wurtzite AlN [P63mc], Ge on Al's site next to Li on Al's site, charge 0, spin 1/2, about Cs symmetry, nucleus: Al with 4 N at 1.87 to 1.90 Å, 1.89 Å from the atom with the most spin by HSE06 hybrid DFT (remark: the isotropic part lacks core polarization) => isotropic ²⁷Al hyperfine coupling a -27.4 MHz, axial ²⁷Al hyperfine coupling b (A∥ = a + 2b) 1.09 MHz